Calculated properties

Formula	Space group	Theory	ΔEf [eV per atom]
MnCo3Al2	P4/mmm	r²SCAN	-0.39
C15H18FeLiN	P-1, #2	r2SCAN+rVV10	-0.03
Zr8FeGa2	C2/m	r²SCAN	-0.19
KYPo2	R-3m, #166	r2SCAN+rVV10	-1.39
La-Co-Pd compound La12Co5Pd	C2/m, #12	r2SCAN+rVV10	-0.01
V4Si2C	Pbam, #55	r²SCAN	-0.58
Si3H	R-3m, #166	r2SCAN+rVV10	0.04
Li2ZrSe3	C2/m	r²SCAN	-1.54